PdPtSi₂ (Cc) was studied in GGA-PBE, where its shortest Si–neighbor distance in the first coordination shell equals 2.431 Å and its longest Si–neighbour distance in the first coordination sphere equals 2.890 Å.
Within GGA-PBE, GeO₆SiW (P2) is found to have a shortest Si–neighbor distance in the first coordination shell of 1.636 Å and a longest Si–neighbour distance in the first coordination sphere of 1.642 Å.
Within r²SCAN, CSi₁₁ (Cm) is found to have a shortest Si–neighbor distance in the first coordination shell of 1.977 Å and a longest Si–neighbour distance in the first coordination sphere of 2.443 Å.
Within r²SCAN, WSiC2 (Cm) is found to have a shortest Si–neighbor distance in the first coordination shell of 1.841 Å and a longest Si–neighbour distance in the first coordination sphere of 1.950 Å.
Within GGA-PBE, ordered Ge₀.₆₂₅Si₀.₃₇₅ (Cm) is found to have a shortest Si–neighbor distance in the first coordination shell of 2.398 Å and a longest Si–neighbour distance in the first coordination sphere of 2.459 Å.
Within GGA-PBEsol, Ge₇Si₅ (Cm) is found to have a shortest Si–neighbor distance in the first coordination shell of 2.377 Å and a longest Si–neighbour distance in the first coordination sphere of 2.417 Å.
HfSi₈Ti₂Zr (Cm) was studied in GGA-PBE, where its shortest Si–neighbor distance in the first coordination shell equals 2.407 Å and its longest Si–neighbour distance in the first coordination sphere equals 2.805 Å.
Ge₂Ni₃PtSi₂ (Pm) was studied in GGA-PBEsol, where its shortest Si–neighbor distance in the first coordination shell equals 2.235 Å and its longest Si–neighbour distance in the first coordination sphere equals 2.752 Å.
ordered Ge₀.₅Si₀.₅O₂ (Cc) was studied in GGA-PBE, where its shortest Si–neighbor distance in the first coordination shell equals 1.623 Å and its longest Si–neighbour distance in the first coordination sphere equals 1.639 Å.
Within GGA-PBE, ordered Sn₀.₅Ge₀.₂₅Si₀.₂₅ (Cm) is found to have a shortest Si–neighbor distance in the first coordination shell of 2.363 Å and a longest Si–neighbour distance in the first coordination sphere of 2.664 Å.
Within GGA-PBE, ordered Sn₀.₅Si₀.₅O₂ (P2₁) is found to have a shortest Si–neighbor distance in the first coordination shell of 1.617 Å and a longest Si–neighbour distance in the first coordination sphere of 1.644 Å.
GeSi₃TaTi (C2) was studied in GGA-PBE, where its shortest Si–neighbor distance in the first coordination shell equals 2.544 Å and its longest Si–neighbour distance in the first coordination sphere equals 3.293 Å.
Within GGA-PBE, GeO₈SiSn₂ (Pm) is found to have a shortest Si–neighbor distance in the first coordination shell of 1.772 Å and a longest Si–neighbour distance in the first coordination sphere of 1.923 Å.
Ni4GeSi3 (Pm) was studied in GGA-PBE, where its shortest Si–neighbor distance in the first coordination shell equals 2.281 Å and its longest Si–neighbour distance in the first coordination sphere equals 2.753 Å.
ordered Hf₀.₅Ti₀.₅Si (P2₁/m) was studied in GGA-PBE, where its shortest Si–neighbor distance in the first coordination shell equals 2.428 Å and its longest Si–neighbour distance in the first coordination sphere equals 2.848 Å.
Within GGA-PBE, NiPd₂PtSi₄ (Pm) is found to have a shortest Si–neighbor distance in the first coordination shell of 2.359 Å and a longest Si–neighbour distance in the first coordination sphere of 2.894 Å.
GeNi₂Pt₂Si₃ (Pm) was studied in GGA-PBE, where its shortest Si–neighbor distance in the first coordination shell equals 2.278 Å and its longest Si–neighbour distance in the first coordination sphere equals 2.723 Å.
Within GGA-PBE, Si3C2 (Cm) is found to have a shortest Si–neighbor distance in the first coordination shell of 1.848 Å and a longest Si–neighbour distance in the first coordination sphere of 2.392 Å.
Ge₄HfO₁₆Si₂Sn (C2/m) was studied in GGA-PBEsol, where its shortest Si–neighbor distance in the first coordination shell equals 1.782 Å and its longest Si–neighbour distance in the first coordination sphere equals 1.851 Å.
Ge₃Ni₂SiZr₂ (Pm) was studied in LDA, where its shortest Si–neighbor distance in the first coordination shell equals 2.326 Å and its longest Si–neighbour distance in the first coordination sphere equals 2.797 Å.
Within GGA-PBEsol, GeSi3O8 (C2/m) is found to have a shortest Si–neighbor distance in the first coordination shell of 1.764 Å and a longest Si–neighbour distance in the first coordination sphere of 1.846 Å.
Within GGA-PBEsol, ordered TiSi₀.₅Ge₀.₅ (C2/m) is found to have a shortest Si–neighbor distance in the first coordination shell of 2.592 Å and a longest Si–neighbour distance in the first coordination sphere of 3.028 Å.
Within GGA-PBE, ordered Si₀.₅Ge₀.₅ (Cm) is found to have a shortest Si–neighbor distance in the first coordination shell of 2.379 Å and a longest Si–neighbour distance in the first coordination sphere of 2.453 Å.
ordered Ge₀.₇₅Si₀.₂₅O₂ (C2/m) was studied in GGA-PBEsol, where its shortest Si–neighbor distance in the first coordination shell equals 1.784 Å and its longest Si–neighbour distance in the first coordination sphere equals 1.835 Å.
Within GGA-PBEsol, Ge₂Ni₃PdSi₂ (Pm) is found to have a shortest Si–neighbor distance in the first coordination shell of 2.298 Å and a longest Si–neighbour distance in the first coordination sphere of 2.831 Å.
Within r²SCAN, GeSi3 (P2/m) is found to have a shortest Si–neighbor distance in the first coordination shell of 2.346 Å and a longest Si–neighbour distance in the first coordination sphere of 2.394 Å.
Within GGA-PBEsol, CoPtSi₂Ti₂ (P2₁/m) is found to have a shortest Si–neighbor distance in the first coordination shell of 2.241 Å and a longest Si–neighbour distance in the first coordination sphere of 2.725 Å.
Se₂Si (C2) was studied in GGA-PBEsol, where its shortest Si–neighbor distance in the first coordination shell equals 2.274 Å and its longest Si–neighbour distance in the first coordination sphere equals 2.324 Å.
GeSi5 (C2/m) was studied in GGA-PBEsol, where its shortest Si–neighbor distance in the first coordination shell equals 2.346 Å and its longest Si–neighbour distance in the first coordination sphere equals 2.408 Å.
C₃GeSi₃Sn (Cm) was studied in GGA-PBEsol, where its shortest Si–neighbor distance in the first coordination shell equals 1.913 Å and its longest Si–neighbour distance in the first coordination sphere equals 1.993 Å.
Ni₅Pd₃Si₈ (Cm) was studied in GGA-PBE, where its shortest Si–neighbor distance in the first coordination shell equals 2.260 Å and its longest Si–neighbour distance in the first coordination sphere equals 2.784 Å.
Within GGA-PBEsol, C₂Ge₄Si₅Sn (Pm) is found to have a shortest Si–neighbor distance in the first coordination shell of 1.860 Å and a longest Si–neighbour distance in the first coordination sphere of 2.502 Å.